Computed values

1. PtAuO2 (P2/m), -2% uniaxial strain along [001]: TM average DOS within approximately ±0.2 eV of the Fermi level 0.381 states/eV per atom
2. MgLa3N (Pmmm): optB86b-vdW average DOS within approximately ±0.2 eV of the Fermi level 1.080 states/eV per atom